Computed values

| Compound | Space group | Case | measured | Functional | Remark | Result |
|---|---|---|---|---|---|---|
| lithium scandium telluride LiScTe<sub>2</sub> | P-3m1 | - | - | DFT-PBEsol | - | lowest zone-center optical phonon frequency (negative if imaginary) 97.67 cm^-1 |
| Hf2TaSe4Te2 | P3m1 | -0.5% uniaxial strain along [1-100] | - | r2SCAN+D3(BJ) | - | cell length a 3.719 Å; c lattice constant 19.30 Å; crystal density 7.942 g/cm^3; avg. NN distance r<sub>NN</sub> 2.683 Å; min. Hf–1NN distance 2.634 Å; largest Hf–ligand distance in the first coordination shell 2.862 Å |
| tin hafnium oxide SnHfO<sub>3</sub> | R3m | - | - | DFT-r2SCAN | - | CBM effective mass 0.40 m₀ |
| silver zirconium fluoride Ag<sub>2</sub>ZrF<sub>6</sub> | P-31m | - | - | DFT (LDA) | - | average high-frequency dielectric constant 2.887; orientationally averaged refractive index in the long-wavelength limit 1.699; birefringence (n<sub>e</sub> − n<sub>o</sub>) 0.000 |
| silver copper silicide AgCuSi | F-43m | - | - | SevenNet-l3i5 (machine-learned potential) | without LO-TO splitting | highest phonon wavenumber at q = 0 (without LO–TO splitting) 263 cm^-1 |
| Al<sub>2</sub>As<sub>3</sub>B | P3m1 | -1% [0001] uniaxial strain | - | PET-OMAD-S (machine-learned potential) | - | volume 19.7 Å³ per atom |
| α-bismuth | - | ε = +3% along [1-100], all other strain components zero | unstrained Bi (A7, R-3m): highest zone-centre phonon = 2.9 THz (A1g mode, pump-probe coherent phonon) | BEEF-vdW | without LO-TO splitting | highest phonon wavenumber at q = 0 (without LO–TO splitting) 103 cm^-1 |
| F<sub>4</sub>Fr<sub>5</sub>H | I4/m | - | - | DFT-PBEsol | - | Debye temperature from elastic constants 127.8 K |
| yttrium palladium aluminum silicide YPdAlSi<sub>2</sub> | I-4m2 | - | - | r2SCAN+rVV10 | - | N(E) within ~0.2 eV of E<sub>F</sub> 0.294 states/eV per atom |
| ZrZnGa2 | P4/mmm | at 1.5 GPa | - | DFT-PBEsol | - | volume 16.0 Å³ per atom |
| MgMnC2O6 | R-3 | - | - | PET-OMat-S (machine-learned potential) | - | volume 10.2 Å³ per atom |
| NbMo<sub>2</sub>Ru intermetallic | Ama2 | - | - | DFT-HSE06 | - | formation energy from the elements -0.07 eV atom⁻¹ |
| Al<sub>2</sub>GaP<sub>2</sub>Sb | I-4m2 | -3.6% [001] uniaxial strain | - | DFT-HSE06 | - | calculated lowest direct band-gap energy E<sub>dir</sub> 1.637 eV |
| AgAu<sub>2</sub>S<sub>4</sub>TiTl | P-42m | - | - | DFT-r2SCAN | - | direction-averaged hole mass m<sub>h</sub> (harmonic mean) 0.498 m₀; highest Gamma-point phonon wavenumber of the calculated cell 392.4 cm^-1 |
| 2H-copper aluminum oxide | P6<sub>3</sub>/mmc | - | - | DFT-PBEsol | - | formation energy from the elements -2.16 eV atom⁻¹ |
| In3Ga3Sb2As3P | Cm | - | - | r2SCAN+D3(BJ)-ATM | - | formation energy from the elements -0.29 eV atom⁻¹ |